First-principles data

In2Ga2N3As (Pmm2) was studied in HSE03, where its average volume per atom equals 15.9 A^3/atom.